According to GGA-PBEsol, perovskite BaZrO3 with 2 Nd for Ba and 1 Ba vacancy in 8 formula units (lowest arrangement found, stress-free, space group Pmm2, pseudocubic axes a ≤ b ≤ c, single domain at 0 K and fixed strain) (remark: the same calculation in r2SCAN+rVV10 missed its lab check; the cell is polar, so this may be a frozen ferroelectric's response) has a mean static permittivity of 36.7, a static permittivity along a of 34.0, a static permittivity along b of 34.5 and a static permittivity along c of 41.5.
According to LDA, tetragonal (P42/nmc) Hf0.25Zr0.75O2 with Mg on 3.12% of the cation sites and compensating vacancies on 1.56% of the O sites (stress-free, one quasi-random Zr24Hf7MgO63 cell) (remark: the same calculation in r2SCAN+rVV10 missed its lab check) has a mean static permittivity (at fixed strain) of 41.2, a lowest principal static permittivity (at fixed strain) of 20.6, a middle principal static permittivity (at fixed strain) of 50.6 and a highest principal static permittivity (at fixed strain) of 52.4.
According to GGA-PBEsol, P21/c monoclinic Hf0.5Zr0.5O2 with 12.5% La and 6.25% Ti cation-site substitution and 3.12% compensating O-site vacancies (fully relaxed Hf13Zr13La4Ti2O62 supercell, one special quasi-random structure) has a mean static permittivity (at fixed strain) of 23.0, a lowest principal static permittivity (at fixed strain) of 18.7, a middle principal static permittivity (at fixed strain) of 24.1 and a highest principal static permittivity (at fixed strain) of 26.1.
At the LDA level, monoclinic (P21/c) ZrO2 with Sn on 6.25% of the cation sites (clamped to the polar phase's (001) plane at +2% biaxial strain, in its own lowest orientation, one quasi-random Zr30Sn2O64 cell) (remark: not checked against measurements) shows a mean static permittivity (at fixed strain) of 19.2, a static permittivity normal to the film (at fixed strain, with its long axis in the film's plane and its twofold axis in the film's plane) of 21.8, a mean optical permittivity of 5.25, a lowest principal static permittivity (at fixed strain) of 16.1, a middle principal static permittivity (at fixed strain) of 19.5 and a highest principal static permittivity (at fixed strain) of 21.9.
According to GGA-PBEsol, perovskite SrZrO3 with 2 Ga for Zr and 1 O vacancy in 8 formula units (lowest arrangement found, stress-free, space group Amm2, pseudocubic axes a ≤ b ≤ c, single domain at 0 K and fixed strain) (remark: the same calculation in r2SCAN+rVV10 missed its lab check; the cell is polar, so this may be a frozen ferroelectric's response; its symmetry isn't settled) has a mean static permittivity of 37.1, a static permittivity along a of 37.1, a static permittivity along b of 37.1 and a static permittivity along c of 37.2.
According to GGA-PBEsol, Mg/W co-substituted Pca2₁ HfO2 (Mg on 6.25% of cation sites, W on 6.25% of cation sites) (fully relaxed Hf28Mg2W2O64 supercell, one special quasi-random structure) has a mean static permittivity (at fixed strain) of 23.4, a static permittivity along the long axis a (at fixed strain) of 20.6, a static permittivity along b (at fixed strain) of 25.7 and a static permittivity along the polar axis c (at fixed strain) of 23.8.
At the LDA level, Ca/W co-substituted Pca2₁ HfO2 (Ca on 3.12% of cation sites, W on 3.12% of cation sites) (fully relaxed Hf30CaWO64 supercell, one special quasi-random structure) shows a mean static permittivity (at fixed strain) of 21.7, a static permittivity along the long axis a (at fixed strain) of 19.6, a static permittivity along b (at fixed strain) of 23.9 and a static permittivity along the polar axis c (at fixed strain) of 21.6.
According to GGA-PBEsol, monoclinic HfO2, space group P21/c, doped with barium (6.25% of cation sites) and containing 3.12% compensating oxygen vacancies (lattice-matched to the polar phase's (111) plane under -2% biaxial strain, own minimum-energy orientation, cation disorder from a single Hf30Ba2O62 SQS) (remark: not checked against measurements; the monoclinic phase is strongly distorted) has a mean static permittivity (at fixed strain) of 20.9, a static permittivity normal to the film (at fixed strain, with its long axis at about 55° to the film's normal, its twofold axis at about 55° to the film's normal and the normal within its acute angle) of 20.4, a mean optical permittivity of 4.90, a lowest principal static permittivity (at fixed strain) of 16.3, a middle principal static permittivity (at fixed strain) of 20.4 and a highest principal static permittivity (at fixed strain) of 25.9.
At the r²SCAN level, monoclinic HfO2, space group P21/c, doped with sodium (6.25% of cation sites) and containing 4.69% compensating oxygen vacancies (fully relaxed Hf30Na2O61 supercell, one special quasi-random structure) shows a mean static permittivity (at fixed strain) of 16.8, a lowest principal static permittivity (at fixed strain) of 14.6, a middle principal static permittivity (at fixed strain) of 17.7 and a highest principal static permittivity (at fixed strain) of 18.3.
At the GGA-PBEsol level, rocksalt CaO with 1 Ca replaced by Sr in a supercell of 16 formula units (stress-free, space group Im-3m, pseudocubic axes a ≤ b ≤ c, single domain at 0 K and fixed strain) (remark: the same calculation in r2SCAN+rVV10 missed its lab check) shows a mean static permittivity of 16.4, a static permittivity along a of 16.4, a static permittivity along b of 16.4 and a static permittivity along c of 16.4.
At the LDA level, the layered Ruddlesden-Popper perovskite Ba4Ti3O10 ((001) film at 0% biaxial strain, space group Fmm2, the ideal Ruddlesden-Popper cell's axes a ≤ b, single domain at 0 K and fixed strain) (remark: the same calculation in r2SCAN+rVV10 missed its lab check; the cell is polar, so this may be a frozen ferroelectric's response) shows a mean static permittivity of 98.7, a static permittivity normal to the film of 37.1, a static permittivity along a of 130, a static permittivity along b of 130 and a static permittivity along c of 37.1.
At the GGA-PBEsol level, Y/H co-substituted tetragonal HfO2 of space group P42/nmc, with Y on 3.12% of cation sites and H on 1.56% of anion sites (fully relaxed Hf31YO63H supercell, one special quasi-random structure) (remark: the same calculation in r2SCAN+rVV10 missed its lab check; functionals disagree widely) shows a mean static permittivity (at fixed strain) of 97.3, a lowest principal static permittivity (at fixed strain) of 18.5, a middle principal static permittivity (at fixed strain) of 130.4 and a highest principal static permittivity (at fixed strain) of 142.9.
According to r²SCAN+rVV10, m-phase HfO2 (P21/c) containing aluminum at 3.12% and phosphorus at 3.12% of all cations (fully relaxed Hf30AlPO64 supercell, one special quasi-random structure) has a mean static permittivity (at fixed strain) of 17.5, a lowest principal static permittivity (at fixed strain) of 14.9, a middle principal static permittivity (at fixed strain) of 18.2 and a highest principal static permittivity (at fixed strain) of 19.5.
According to r²SCAN, polar orthorhombic (Pca21) ZrO2 with Y on 6.25% of the cation sites and V on 6.25% of the cation sites (stress-free, one quasi-random Zr28Y2V2O64 cell) (remark: the polar phase is strongly distorted; linear only in small fields) has a mean static permittivity (at fixed strain) of 42.9, a static permittivity along the long axis a (at fixed strain) of 23.2, a static permittivity along b (at fixed strain) of 37.1 and a static permittivity along the polar axis c (at fixed strain) of 68.3.
At the LDA level, P21/c monoclinic Hf0.5Zr0.5O2 with 6.25% La and 6.25% Y cation-site substitution and 3.12% compensating O-site vacancies (fully relaxed Hf14Zr14La2Y2O62 supercell, one special quasi-random structure) shows a mean static permittivity (at fixed strain) of 19.3, a lowest principal static permittivity (at fixed strain) of 16.6, a middle principal static permittivity (at fixed strain) of 20.2 and a highest principal static permittivity (at fixed strain) of 21.1.
At the r²SCAN+rVV10 with PBEsol's Born charges and ε∞ level, a rocksalt MgO/ZnO (110) superlattice (3 and 1 cation planes in turn, stress-free, space group Pmmm, pseudocubic axes a ≤ b, single domain at 0 K and fixed strain) (remark: not checked against measurements; r2SCAN+rVV10 misses the rise in permittivity seen in real (Be,Mg)O films) shows a mean static permittivity of 11.8, a static permittivity normal to the layers of 11.3, a static permittivity along a of 11.8, a static permittivity along b of 11.8 and a static permittivity along c of 11.7.
According to r²SCAN+rVV10, P21/c monoclinic ZrO2 with 6.25% La and 6.25% Sc cation-site substitution and 3.12% compensating O-site vacancies (fully relaxed Zr28La2Sc2O62 supercell, one special quasi-random structure) has a mean static permittivity (at fixed strain) of 20.7, a lowest principal static permittivity (at fixed strain) of 17.9, a middle principal static permittivity (at fixed strain) of 21.0 and a highest principal static permittivity (at fixed strain) of 23.1.
According to LDA, Ca/W co-substituted Pca2₁ Hf0.5Zr0.5O2 (Ca on 3.12% of cation sites, W on 3.12% of cation sites) (fully relaxed Hf15Zr15CaWO64 supercell, one special quasi-random structure) has a mean static permittivity (at fixed strain) of 23.3, a static permittivity along the long axis a (at fixed strain) of 20.7, a static permittivity along b (at fixed strain) of 25.5 and a static permittivity along the polar axis c (at fixed strain) of 23.8.
According to r²SCAN+rVV10 with PBEsol's Born charges and ε∞, a superlattice of alternating (001) layers of anatase TiO2 and HfO2 (5 and 1 cation planes in turn, stress-free, space group C2, the ideal anatase cell's axes a ≤ b, single domain at 0 K and fixed strain) (remark: this method missed its lab check; functionals disagree on whether it's polar) has a mean static permittivity of 124, a static permittivity normal to the layers of 23.6, a static permittivity along a of 174, a static permittivity along b of 174 and a static permittivity along c of 23.6.
According to GGA-PBEsol, SrZrO3 perovskite (1 Y replacing Zr, 1 H interstitial, 8-f.u. cell) (lowest-energy configuration found, zero stress, space group P1, pseudocubic axes a ≤ b ≤ c, single-domain response at 0 K and constant strain) (remark: the same calculation in r2SCAN+rVV10 missed its lab check; the cell is polar, so this may be a frozen ferroelectric's response) has a mean static permittivity of 36.7, a static permittivity along a of 36.4, a static permittivity along b of 35.0 and a static permittivity along c of 38.7.
At the LDA level, rutile TiO2 with 4 Ti replaced by Sb, plus 1 Ti vacancy, per 16 formula units (lowest-energy arrangement found, stress-free, space group C2/m, axes of the ideal rutile cell with a ≤ b, single domain at 0 K, clamped strain) (remark: the same calculation in r2SCAN+rVV10 missed its lab check; the rutile cell can't hold a distortion that may lower it; functionals disagree over twofold along one direction; undoped rutile TiO2 comes out much too soft) shows a mean static permittivity of 74.2, a static permittivity along a of 80.0, a static permittivity along b of 83.6 and a static permittivity along c of 59.2.
According to LDA, barium and molybdenum co-doped tetragonal-phase HfO2 (P42/nmc), at 3.12% and 3.12% of cation sites, respectively (fully relaxed Hf30BaMoO64 supercell, one special quasi-random structure) (remark: the same calculation in r2SCAN+rVV10 missed its lab check; the tetragonal cell is distorted, and is tetragonal only on average; linear only in small fields; functionals disagree widely) has a mean static permittivity (at fixed strain) of 74.8, a lowest principal static permittivity (at fixed strain) of 21.3, a middle principal static permittivity (at fixed strain) of 58.8 and a highest principal static permittivity (at fixed strain) of 144.3.
According to r²SCAN+rVV10 with PBEsol's Born charges and ε∞, a perovskite cell of 8 KTaO3 units with 2 of its tantalum atoms replaced by niobium (one SQS model, zero stress, Cm phase, pseudocubic setting a ≤ b ≤ c, monodomain state at 0 K, mechanically clamped) (remark: this method missed its lab check; functionals disagree over twofold along one direction; functionals disagree on how polar it is; the cell is polar, so this may be a frozen ferroelectric's response; the soft mode is very sensitive to the pseudopotentials) has a mean static permittivity of 217, a static permittivity along a of 249, a static permittivity along b of 249 and a static permittivity along c of 153.
At the r²SCAN+rVV10 level, m-phase ZrO2 (P21/c) containing silicon at 3.12% and cerium at 3.12% of all cations (fully relaxed Zr30SiCeO64 supercell, one special quasi-random structure) shows a mean static permittivity (at fixed strain) of 19.5, a lowest principal static permittivity (at fixed strain) of 16.6, a middle principal static permittivity (at fixed strain) of 20.0 and a highest principal static permittivity (at fixed strain) of 22.0.
At the r²SCAN level, tetragonal (P42/nmc) HfO2 with Mg on 6.25% of the cation sites and compensating vacancies on 3.12% of the O sites (clamped to the polar phase's (111) plane at -2% biaxial strain, in its own lowest orientation, one quasi-random Hf30Mg2O62 cell) (remark: the same calculation in r2SCAN+rVV10 missed its lab check; the tetragonal cell is distorted, and is tetragonal only on average) shows a mean static permittivity (at fixed strain) of 35.4, a static permittivity normal to the film (at fixed strain, with its fourfold axis at about 55° to the film's normal) of 38.7, a lowest principal static permittivity (at fixed strain) of 16.5, a middle principal static permittivity (at fixed strain) of 39.1 and a highest principal static permittivity (at fixed strain) of 50.6.
At the r²SCAN level, the polar Pca2₁ phase of ZrO2 with 12.5 cat.% Ho and compensating vacancies on 3.12% of O sites (fully relaxed Zr28Ho4O62 supercell, one special quasi-random structure) (remark: a more distorted form of the stress-free polar phase is lower) shows a mean static permittivity (at fixed strain) of 25.9, a static permittivity along the long axis a (at fixed strain) of 21.1, a static permittivity along b (at fixed strain) of 26.1 and a static permittivity along the polar axis c (at fixed strain) of 30.6.
At the HSE06 level, m-phase Hf0.5Zr0.5O2 (P21/c) containing zinc at 3.12% and tungsten at 3.12% of all cations (fully relaxed Hf15Zr15ZnWO64 supercell, one special quasi-random structure) shows a mean static permittivity (at fixed strain) of 19.0, a lowest principal static permittivity (at fixed strain) of 15.9, a middle principal static permittivity (at fixed strain) of 19.6 and a highest principal static permittivity (at fixed strain) of 21.3.
At the GGA-PBEsol level, a (101) superlattice of rutile TiO2 and ZrO2 (2 and 2 cation planes in turn, stress-free, space group P21/c, the ideal rutile cell's axes, single domain at 0 K and fixed strain) (remark: the same calculation in r2SCAN+rVV10 missed its lab check; undoped rutile TiO2 comes out much too soft) shows a mean static permittivity of 70.5, a static permittivity normal to the layers of 65.8, a static permittivity along a of 48.6, a static permittivity along b of 95.9 and a static permittivity along c of 67.0.
According to r²SCAN, HfO2 (polar orthorhombic, No. 29) doped with Y on 3.12% of cation sites and F on 1.56% of anion sites (fully relaxed Hf31YO63F supercell, one special quasi-random structure) has a mean static permittivity (at fixed strain) of 21.5, a static permittivity along the long axis a (at fixed strain) of 19.0, a static permittivity along b (at fixed strain) of 23.3 and a static permittivity along the polar axis c (at fixed strain) of 22.1.
According to GGA-PBEsol, rutile TiO2 with 1 In for Ti and 1 V for Ti in 16 formula units (lowest arrangement found, stress-free, space group Cm, the ideal rutile cell's axes a ≤ b, single domain at 0 K and fixed strain) (remark: the same calculation in r2SCAN+rVV10 missed its lab check; the cell is polar, so this may be a frozen ferroelectric's response; undoped rutile TiO2 comes out much too soft) has a mean static permittivity of 178, a static permittivity along a of 162, a static permittivity along b of 162 and a static permittivity along c of 210.
At the r²SCAN level, Hf0.5Zr0.5O2:C in the monoclinic P21/c phase, C on 3.12% of the anion sublattice, compensating V_O on 3.12% of sites (fully relaxed Hf16Zr16C2O60 supercell, one special quasi-random structure) shows a mean static permittivity (at fixed strain) of 18.9, a lowest principal static permittivity (at fixed strain) of 16.5, a middle principal static permittivity (at fixed strain) of 19.8 and a highest principal static permittivity (at fixed strain) of 20.5.
At the GGA-PBEsol level, tetragonal (P42/nmc) ZrO2 with Al on 6.25% of the cation sites and H on 3.12% of the anion sites (stress-free, one quasi-random Zr30Al2O62H2 cell) (remark: the same calculation in r2SCAN+rVV10 missed its lab check) shows a mean static permittivity (at fixed strain) of 43.0, a lowest principal static permittivity (at fixed strain) of 19.5, a middle principal static permittivity (at fixed strain) of 43.2 and a highest principal static permittivity (at fixed strain) of 66.2.